Computed values

- GaSb (gallium(III) antimonide): MACE-MPA-0 (machine-learned potential) volume 29.8 Å³/atom
- SnSiGe2 (P-4m2): PET-OMat-S (machine-learned potential) volume 25.7 Å³/atom
- MoNb3S2Se6 (P3m1): rev-vdW-DF2 volume 21.0 Å³/atom
- Al3PAsSb (Cm): SevenNet-0 (machine-learned potential) volume 24.3 Å³/atom
- Ge2Si (Imm2), at a pressure of 8 GPa: DFT (PBEsol) volume 19.9 Å³/atom
- ZnMgO2 (R3m), at a pressure of 6 GPa: DFT (PBE) volume 11.9 Å³/atom
- Cd4HgS5 (I-4): DFT (PBEsol) volume 24.8 Å³/atom
- AlGa2P3 (Cc), +1.5% [001] uniaxial strain: SevenNet-0 (machine-learned potential) volume 21.0 Å³/atom